Relaxed structures from a DFT study of randomly placed Al vacancies in Zr3Al (Pm-3m); 5.8 per 100 lattice sites, or 23% of the Al sites

They can include metastable forms, forms that only their symmetry keeps from distorting, and reference structures, such as a clean host or a free molecule. Many lattices were held, and may come from another functional. Learned potentials proposed many of the starting structures, and made any amorphous part.

A periodic cell (40 Al and 156 Zr atoms), relaxed in PBEsol with the lattice free:
196
Lattice="0.0014 -12.9337 -8.6246 -0.002 -8.627 12.9437 -17.2502 0.0001 0.0028" pbc="T T T"
Al -4.314 -12.914 -8.607
Zr -15.086 -12.93 -6.458
Zr -10.775 -12.924 -6.464
Zr -6.49 -12.925 -6.491
Zr -2.143 -12.93 -6.48
Zr -17.245 -10.772 -6.463
Zr -12.93 -10.767 -6.461
Zr -4.333 -10.749 -6.494
Zr -8.62 -10.809 -6.445
Zr -15.088 -15.087 -4.303
Zr -10.779 -15.09 -4.315
Zr -6.489 -15.11 -4.318
Zr -2.143 -15.109 -4.31
Al -12.929 -12.928 -4.306
Al -8.599 -12.924 -4.305
Al -0.027 -12.934 -4.313
Zr -15.092 -10.778 -4.305
Zr -10.783 -10.794 -4.304
Zr -6.477 -10.774 -4.32
Zr -2.147 -10.763 -4.32
Al -12.919 -8.616 -4.278
Al -4.326 -8.642 -4.322
Al -0.006 -8.615 -4.309
Zr -15.1 -6.47 -4.313
Zr -10.793 -6.468 -4.309
Zr -6.442 -6.483 -4.322
Zr -8.619 -15.073 -2.187
Zr -10.776 -12.942 -2.153
Zr -12.928 -10.791 -2.159
Zr -0.001 -10.781 -2.151
Zr -15.107 -8.615 -2.173
Zr -10.764 -8.614 -2.151
Zr -2.159 -8.623 -2.153
Zr -4.322 -6.473 -2.159
Zr -0.003 -6.47 -2.175
Zr -12.932 -6.449 -2.179
Zr -15.088 -4.297 -2.185
Zr -10.778 -4.313 -2.151
Zr -6.475 -4.325 -2.157
Zr -2.174 -4.306 -2.174
Zr -12.935 -15.094 -2.149
Zr -4.316 -15.116 -2.134
Zr -0.002 -15.095 -2.142
Zr -15.093 -12.937 -2.149
Zr -6.475 -12.945 -2.139
Zr -2.147 -12.94 -2.135
Zr -8.619 -10.805 -2.122
Zr -4.322 -10.769 -2.138
Zr -6.468 -8.623 -2.136
Zr -8.628 -6.483 -2.129
Al -12.916 -17.271 0.002
Al -0.006 -17.269 0.008
Al -4.33 -17.249 0.021
Zr -15.094 -15.095 0.011
Zr -10.786 -15.092 0.011
Zr -6.458 -15.1 0.023
Zr -2.156 -15.098 0.019
Al -8.615 -12.956 0.016
Al -12.928 -12.922 0.011
Al -4.319 -12.948 0.008
Al -0.008 -12.935 0.009
Zr -15.111 -10.797 0.009
Zr -10.763 -10.802 0.01
Zr -6.466 -10.781 0.01
Zr -2.158 -10.779 0.006
Al -17.229 -8.6 0.005
Al -8.644 -8.631 0.014
Al -4.322 -8.627 -0.002
Zr -15.1 -6.459 0.002
Zr -10.763 -6.45 -0.006
Zr -6.476 -6.467 -0.005
Zr -2.176 -6.484 -0.002
Al -12.957 -4.325 -0.012
Al -8.629 -4.313 -0.017
Al -4.298 -4.31 -0.01
Zr -10.775 -2.15 -0.004
Zr -6.476 -2.163 -0.007
Zr -15.073 -2.123 -0.009
Zr -2.179 -2.142 -0.007
Al -0.007 -0.022 -0.016
Zr -8.613 -19.416 2.141
Zr -10.802 -17.251 2.148
Zr -8.619 -10.8 2.147
Zr -4.319 -10.765 2.144
Zr -6.462 -8.625 2.144
Zr -8.626 -6.449 2.141
Zr -10.776 -4.312 2.15
Zr -6.478 -4.313 2.146
Zr -4.318 -2.176 2.135
Zr -17.243 -19.398 2.168
Zr -12.934 -19.387 2.169
Zr -4.333 -19.405 2.163
Zr -15.092 -17.255 2.158
Zr -6.462 -17.239 2.16
Zr -2.135 -17.246 2.156
Zr -12.927 -15.101 2.167
Zr -8.612 -15.079 2.178
Zr -4.33 -15.103 2.163
Zr 0.001 -15.093 2.168
Zr -10.771 -12.953 2.17
Zr -6.469 -12.96 2.176
Zr -15.089 -12.937 2.171
Zr -2.156 -12.949 2.161
Zr -12.93 -10.799 2.176
Zr -0.003 -10.779 2.157
Zr -15.111 -8.624 2.175
Zr -10.771 -8.631 2.161
Zr -2.158 -8.623 2.156
Zr -12.937 -6.463 2.162
Zr -4.316 -6.469 2.154
Zr 0 -6.489 2.177
Zr -15.076 -4.312 2.181
Zr -2.176 -4.31 2.168
Zr -8.625 -2.16 2.153
Zr -12.936 -2.147 2.161
Zr 0.001 -2.139 2.177
Al -8.621 -21.537 4.314
Zr -15.095 -19.405 4.314
Zr -10.786 -19.398 4.323
Zr -6.482 -19.409 4.327
Zr -2.12 -19.427 4.315
Al -12.916 -17.253 4.32
Al -0.013 -17.26 4.314
Zr -15.084 -15.093 4.324
Zr -10.768 -15.106 4.333
Zr -6.511 -15.12 4.335
Zr -2.128 -15.097 4.323
Al -12.912 -12.932 4.335
Al -8.609 -12.93 4.333
Al -0.021 -12.927 4.326
Zr -15.094 -10.777 4.327
Zr -10.78 -10.802 4.327
Zr -6.48 -10.765 4.323
Zr -2.139 -10.754 4.318
Al -12.915 -8.628 4.306
Al -4.337 -8.638 4.314
Al 0 -8.624 4.331
Zr -15.095 -6.482 4.325
Zr -10.784 -6.455 4.309
Zr -6.451 -6.455 4.308
Zr -2.165 -6.47 4.316
Al -12.934 -4.333 4.315
Al -8.622 -4.331 4.323
Al -4.317 -4.292 4.313
Al -0.003 -4.321 4.296
Zr -2.19 -8.624 6.45
Zr -10.796 -4.317 6.445
Zr -6.454 -4.308 6.443
Zr -15.091 -17.247 6.474
Zr -10.805 -17.242 6.503
Zr -6.49 -17.243 6.505
Zr -2.133 -17.242 6.481
Zr -12.926 -15.105 6.485
Zr -8.61 -15.084 6.467
Zr -4.339 -15.126 6.493
Zr -0.002 -15.093 6.468
Zr -6.47 -12.969 6.469
Zr -15.094 -12.929 6.482
Zr -10.769 -12.949 6.486
Zr -2.153 -12.948 6.476
Zr -12.934 -10.778 6.475
Zr -8.617 -10.778 6.481
Zr -4.326 -10.761 6.483
Zr -0.002 -10.784 6.468
Zr -15.091 -8.628 6.456
Zr -10.768 -8.622 6.462
Zr -6.465 -8.616 6.483
Zr -17.249 -6.465 6.473
Zr -12.936 -6.479 6.476
Zr -8.619 -6.464 6.461
Zr -4.323 -6.46 6.465
Zr -15.097 -4.327 6.488
Zr -2.155 -4.317 6.476
Zr -2.168 -15.094 8.625
Al -12.921 -12.918 8.639
Al -4.333 -12.944 8.612
Al -0.012 -12.918 8.644
Zr -15.097 -10.796 8.632
Zr -10.768 -10.766 8.631
Zr -6.465 -10.758 8.626
Zr -2.202 -10.804 8.621
Al -8.636 -8.619 8.61
Al -4.321 -8.618 8.63
Zr -15.099 -6.452 8.629
Zr -6.475 -6.461 8.636
Zr -10.743 -6.447 8.631
Zr -2.191 -6.448 8.639
Zr -17.246 -10.759 10.76
Zr -12.938 -10.783 10.799
Zr -8.625 -10.758 10.806
Zr -4.333 -10.785 10.783
Zr -15.092 -8.625 10.802
Zr -10.747 -8.607 10.809
Zr -6.481 -8.611 10.794
Zr -2.203 -8.623 10.8
Al -12.933 -8.618 12.924

A periodic cell (40 Al and 156 Zr atoms), relaxed in PBEsol with the lattice free:
196
Lattice="-12.9294 -8.6093 -4.3223 -8.6172 4.3053 12.9585 -4.3134 12.9186 -8.6431" pbc="T T T"
Zr -15.112 4.309 -10.795
Zr -12.951 6.495 -10.796
Zr -10.779 8.612 -10.801
Al -12.932 4.315 -8.666
Zr -15.092 6.442 -8.652
Zr -15.101 2.149 -8.648
Al -17.238 4.316 -8.647
Zr -10.795 6.471 -8.64
Al -12.956 8.612 -8.625
Al -8.622 8.574 -8.642
Zr -6.472 10.758 -8.639
Zr -12.926 -2.132 -6.512
Zr -15.083 -0.011 -6.499
Zr -10.765 0.015 -6.483
Zr -17.243 2.161 -6.511
Zr -12.937 2.161 -6.486
Zr -8.603 2.177 -6.478
Zr -19.393 4.304 -6.491
Zr -15.097 4.303 -6.487
Zr -10.831 4.308 -6.486
Zr -17.24 6.432 -6.456
Zr -12.945 6.44 -6.498
Zr -8.608 6.43 -6.483
Zr -15.121 8.632 -6.488
Zr -10.755 8.599 -6.507
Zr -6.462 8.578 -6.484
Zr -4.319 10.747 -6.485
Zr -8.619 10.76 -6.489
Zr -6.465 12.917 -6.489
Zr -15.065 -2.154 -4.315
Zr -10.774 -2.142 -4.321
Al -12.946 0.003 -4.322
Al -8.631 0.026 -4.32
Zr -10.793 2.15 -4.329
Zr -19.404 2.167 -4.332
Zr -15.077 2.161 -4.326
Zr -6.463 2.161 -4.325
Al -17.235 4.289 -4.33
Al -12.927 4.321 -4.329
Zr -10.78 6.444 -4.344
Zr -6.458 6.443 -4.336
Zr -19.39 6.46 -4.331
Zr -15.102 6.451 -4.33
Al -17.222 8.628 -4.322
Al -8.639 8.578 -4.33
Al -4.319 8.582 -4.313
Zr -10.76 10.773 -4.333
Zr -6.461 10.755 -4.334
Al -8.622 12.914 -4.326
Zr -12.929 -6.491 -2.162
Zr -15.094 -4.29 -2.164
Zr -10.764 -4.287 -2.159
Zr -8.639 -2.156 -2.157
Zr -12.933 -2.143 -2.203
Zr -15.052 -0.008 -2.158
Zr -10.779 -0.001 -2.187
Zr -6.466 0.008 -2.159
Zr -17.231 2.166 -2.155
Zr -12.929 2.19 -2.202
Zr -19.392 4.306 -2.173
Zr -15.085 4.313 -2.169
Zr -21.55 6.448 -2.184
Zr -4.317 6.442 -2.171
Zr -17.237 6.464 -2.175
Zr -12.931 6.458 -2.156
Zr -8.611 6.454 -2.152
Zr -19.374 8.621 -2.191
Zr -15.096 8.619 -2.16
Zr -10.768 8.6 -2.157
Zr -6.482 8.594 -2.197
Zr -12.935 10.759 -2.163
Zr -8.621 10.76 -2.176
Zr -10.759 12.918 -2.188
Zr -17.217 -2.175 -2.136
Zr -8.621 2.138 -2.136
Zr -4.311 2.147 -2.142
Zr -10.806 4.305 -2.131
Zr -6.46 4.302 -2.108
Zr -2.124 4.308 -2.149
Zr -17.242 10.752 -2.137
Zr -15.085 -6.47 -0.01
Al -17.204 -4.294 -0.003
Zr -6.461 -2.153 0
Zr -15.062 -2.146 -0.001
Zr -10.79 -2.149 0.003
Al -17.211 0.001 -0.026
Al -8.65 -0.002 0.001
Al -4.305 0.009 -0.003
Zr -19.393 2.148 -0.004
Zr -2.156 2.145 0.009
Zr -15.087 2.177 0.004
Zr -10.774 2.169 0.009
Zr -6.464 2.153 0.005
Al -21.562 4.319 -0.009
Al -17.232 4.314 -0.007
Al -12.932 4.307 -0.004
Al -8.62 4.304 -0.013
Al -4.285 4.328 -0.009
Zr -23.737 6.433 -0.005
Zr -19.382 6.444 -0.01
Zr -6.473 6.439 0.002
Zr -15.08 6.471 -0.01
Zr -10.781 6.461 -0.003
Al -17.258 8.622 -0.003
Al -12.93 8.631 -0.015
Al -8.602 8.607 -0.013
Zr -10.764 10.747 -0.006
Zr -19.388 10.79 -0.004
Zr -15.096 10.751 0.002
Al -8.641 12.914 -0.009
Zr -10.757 15.085 -0.005
Zr -17.228 -6.448 2.147
Zr -17.215 -2.137 2.148
Zr -8.636 -2.126 2.134
Zr -17.231 6.463 2.143
Zr -12.936 6.47 2.143
Zr -19.431 8.616 2.119
Zr -15.079 8.611 2.103
Zr -10.75 8.608 2.127
Zr -17.239 10.774 2.147
Zr -15.071 -4.286 2.175
Zr -12.921 -2.144 2.201
Zr -19.382 0.002 2.156
Zr -15.096 0.002 2.156
Zr -10.762 -0.005 2.168
Zr -6.46 0 2.156
Zr -21.548 2.143 2.151
Zr -17.226 2.144 2.161
Zr -8.63 2.149 2.163
Zr -12.932 2.19 2.173
Zr -4.297 2.162 2.162
Zr -23.725 4.292 2.154
Zr -19.392 4.311 2.157
Zr -15.076 4.323 2.164
Zr -10.781 4.313 2.166
Zr -6.466 4.307 2.171
Zr -21.56 6.437 2.17
Zr -8.618 6.453 2.166
Zr -6.477 8.607 2.181
Zr -12.946 10.731 2.169
Zr -8.619 10.757 2.159
Zr -15.111 12.903 2.184
Zr -10.77 12.903 2.17
Zr -12.933 15.083 2.181
Al -17.221 -4.297 4.334
Zr -19.387 -2.14 4.309
Zr -15.076 -2.147 4.317
Zr -10.795 -2.14 4.318
Al -21.558 0.003 4.333
Al -17.216 0.004 4.322
Al -8.637 -0.021 4.343
Zr -19.385 2.154 4.313
Zr -15.087 2.163 4.318
Zr -10.778 2.161 4.317
Zr -6.459 2.162 4.316
Al -21.557 4.307 4.32
Al -17.228 4.336 4.321
Al -12.933 4.322 4.325
Al -8.625 4.302 4.321
Zr -19.405 6.457 4.322
Zr -15.074 6.486 4.328
Zr -10.766 6.465 4.328
Zr -6.459 6.462 4.319
Al -8.63 8.613 4.313
Zr -15.08 10.736 4.327
Zr -10.766 10.754 4.322
Al -12.938 12.886 4.297
Zr -21.541 -2.163 6.441
Zr -19.378 0.01 6.439
Zr -19.401 -4.299 6.463
Zr -17.238 -2.133 6.465
Zr -15.103 0.006 6.516
Zr -10.769 0.004 6.505
Zr -17.236 2.161 6.482
Zr -12.934 2.176 6.51
Zr -8.622 2.176 6.46
Zr -15.088 4.332 6.483
Zr -10.776 4.315 6.478
Zr -6.455 4.311 6.469
Zr -12.939 6.466 6.476
Zr -8.613 6.47 6.477
Zr -15.063 8.605 6.486
Zr -10.725 8.61 6.47
Zr -12.943 10.76 6.475
Al -21.524 -4.294 8.633
Al -17.259 -0.009 8.641
Al -12.913 -0.004 8.63
Zr -15.09 2.158 8.646
Zr -10.794 2.173 8.648
Al -12.93 4.331 8.636
Al -8.617 4.29 8.644
Zr -10.758 6.458 8.629
Zr -10.769 10.758 8.625
Zr -19.426 -2.112 8.653
Zr -12.931 2.15 10.808
Zr -10.778 4.314 10.807

A periodic cell (40 Al and 156 Zr atoms), relaxed in PBEsol with the lattice free:
196
Lattice="-4.2904 12.9581 0.0014 -0.0083 -0.0046 -17.2588 -17.1855 -4.3273 -0.0095" pbc="T T T"
Al -17.156 -0.009 -17.253
Zr -10.782 2.152 -17.261
Al -12.907 4.309 -17.261
Zr -6.46 6.478 -17.257
Al -4.28 8.625 -17.254
Zr -15.011 2.111 -17.249
Zr -2.149 6.444 -17.246
Zr -17.147 -2.174 -15.138
Zr -8.628 -2.172 -15.129
Zr -15.023 -0.013 -15.094
Zr -10.73 -0.002 -15.1
Zr -6.465 -0.004 -15.118
Zr -2.147 0.006 -15.119
Zr -17.159 2.08 -15.053
Zr -8.617 2.12 -15.123
Zr -12.887 2.191 -15.087
Zr -4.319 2.156 -15.113
Zr -19.328 4.29 -15.099
Zr -15.04 4.295 -15.088
Zr -10.746 4.317 -15.13
Zr -6.463 4.315 -15.101
Zr -2.174 4.301 -15.12
Zr -12.903 6.472 -15.112
Zr -8.602 6.489 -15.133
Zr -4.316 6.46 -15.104
Zr -19.295 8.64 -15.107
Zr -15.075 8.635 -15.114
Zr -10.747 8.627 -15.12
Zr -6.458 8.63 -15.115
Zr -8.598 10.826 -15.137
Zr -4.273 10.8 -15.121
Zr -12.9 -2.131 -15.014
Zr -17.186 6.443 -15.049
Al -17.183 -4.312 -12.975
Zr -15.036 -2.188 -12.95
Zr -10.736 -2.185 -12.952
Al -8.61 0.001 -12.957
Al -4.309 -0.018 -12.962
Zr -6.446 2.14 -12.963
Zr -2.179 2.142 -12.963
Zr -15.029 2.169 -12.952
Zr -10.714 2.159 -12.968
Al -17.187 4.279 -12.966
Al -12.869 4.307 -12.962
Al -4.314 4.311 -12.957
Zr -19.323 6.462 -12.962
Zr -15.052 6.474 -12.955
Zr -10.743 6.478 -12.972
Zr -6.462 6.464 -12.967
Al -17.187 8.64 -12.956
Al -12.882 8.634 -12.97
Al -4.318 8.628 -12.965
Zr -10.755 10.813 -12.965
Zr -6.428 10.821 -12.962
Zr -2.175 6.482 -12.95
Zr -17.182 -2.177 -10.792
Zr -12.896 -2.175 -10.791
Zr -15.026 -0.008 -10.787
Zr -10.722 -0.007 -10.779
Zr -6.445 -0.008 -10.796
Zr -2.154 0.003 -10.797
Zr -17.18 2.15 -10.805
Zr -8.593 2.122 -10.761
Zr -12.879 2.166 -10.785
Zr -4.313 2.153 -10.799
Zr -19.334 4.301 -10.81
Zr -15.042 4.304 -10.809
Zr -10.739 4.321 -10.778
Zr -6.452 4.318 -10.786
Zr -2.184 4.309 -10.782
Zr -17.19 6.465 -10.802
Zr -12.88 6.474 -10.808
Zr -8.594 6.477 -10.757
Zr -4.317 6.473 -10.801
Zr -19.331 8.634 -10.805
Zr -15.044 8.631 -10.8
Zr -10.738 8.626 -10.798
Zr -6.442 8.629 -10.792
Zr -12.883 10.786 -10.794
Zr -8.589 10.827 -10.774
Zr -4.298 10.792 -10.797
Al -17.182 -0.015 -8.658
Zr -15.037 2.143 -8.652
Al -17.181 -4.322 -8.632
Zr -15.034 -2.16 -8.643
Zr -10.75 -2.17 -8.636
Al -12.889 -0.004 -8.642
Al -8.601 -0.01 -8.62
Al -4.3 -0.009 -8.601
Zr -10.743 2.158 -8.629
Zr -6.448 2.154 -8.622
Zr -2.151 2.153 -8.627
Al -17.189 4.295 -8.642
Al -12.891 4.312 -8.641
Al -8.59 4.315 -8.639
Al -4.303 4.311 -8.634
Zr -19.329 6.469 -8.645
Zr -15.046 6.474 -8.647
Zr -10.731 6.479 -8.628
Zr -6.45 6.478 -8.626
Zr -2.154 6.471 -8.642
Al -17.188 8.638 -8.633
Al -12.89 8.632 -8.63
Al -8.588 8.644 -8.639
Al -4.297 8.636 -8.63
Zr -10.74 10.786 -8.624
Zr -6.436 10.799 -8.623
Zr -17.167 -2.173 -6.464
Zr -8.619 -2.172 -6.461
Zr -12.893 -2.145 -6.516
Zr -15.035 -0.009 -6.477
Zr -10.752 -0.004 -6.475
Zr -6.466 -0.01 -6.47
Zr -2.124 -0.005 -6.467
Zr -17.182 2.112 -6.513
Zr -12.905 2.189 -6.5
Zr -8.604 2.159 -6.465
Zr -4.294 2.172 -6.476
Zr -19.331 4.313 -6.491
Zr -15.04 4.317 -6.494
Zr -10.741 4.324 -6.467
Zr -6.448 4.317 -6.463
Zr -2.146 4.31 -6.463
Zr -17.184 6.454 -6.541
Zr -12.912 6.479 -6.459
Zr -8.588 6.477 -6.453
Zr -4.285 6.479 -6.458
Zr -19.31 8.633 -6.473
Zr -15.057 8.628 -6.476
Zr -10.741 8.632 -6.456
Zr -6.437 8.641 -6.454
Zr -8.591 10.774 -6.466
Zr -4.266 10.802 -6.454
Zr -15.025 -2.155 -4.314
Zr -10.765 -2.154 -4.309
Al -17.162 -0.003 -4.314
Al -8.608 -0.007 -4.309
Zr -15.059 2.161 -4.31
Zr -10.745 2.18 -4.316
Zr -6.463 2.17 -4.308
Zr -2.115 2.164 -4.297
Al -12.925 4.311 -4.308
Al -8.599 4.315 -4.291
Al -4.283 4.294 -4.302
Zr -19.286 6.468 -4.297
Zr -15.07 6.466 -4.293
Zr -10.747 6.482 -4.306
Zr -6.44 6.481 -4.305
Zr -2.141 6.461 -4.298
Al -21.44 8.629 -4.3
Al -12.943 8.633 -4.297
Al -4.255 8.647 -4.299
Al -8.589 8.665 -4.301
Zr -10.769 10.773 -4.299
Zr -6.414 10.786 -4.296
Zr -17.126 -2.174 -2.157
Zr -8.652 -2.173 -2.153
Zr -12.893 -2.066 -2.217
Zr -15.035 0.01 -2.185
Zr -10.753 0.012 -2.179
Zr -8.618 2.14 -2.18
Zr -12.902 2.199 -2.175
Zr -19.323 4.293 -2.156
Zr -10.766 4.321 -2.176
Zr -6.431 4.313 -2.181
Zr -2.128 4.307 -2.151
Zr -12.934 6.483 -2.156
Zr -8.594 6.503 -2.189
Zr -4.282 6.476 -2.154
Zr -19.231 8.64 -2.163
Zr -10.756 8.633 -2.159
Zr -6.433 8.643 -2.157
Zr -6.476 -0.006 -2.142
Zr -2.112 0.003 -2.135
Zr -17.164 2.105 -2.145
Zr -4.297 2.162 -2.144
Zr -15.04 4.292 -2.141
Zr -17.178 6.371 -2.147
Zr -15.128 8.632 -2.147
Zr -8.592 10.789 -2.147
Zr -4.238 10.801 -2.145
Zr -10.797 -2.156 -0.014
Zr -14.976 -2.13 -0.011
Al -8.636 0.004 -0.015
Al -4.303 -0.001 -0.031
Zr -6.444 2.15 -0.005
Zr -2.129 2.155 -0.005
Al -4.306 4.314 -0.001
Zr -19.3 6.455 -0.019
Zr -15.057 6.463 -0.008
Zr -10.742 6.487 -0.005
Al -21.408 8.645 -0.021
Al -12.934 8.629 -0.01
Al -8.591 8.637 -0.004
Zr -10.753 10.792 -0.01
Zr -6.428 10.806 -0.007
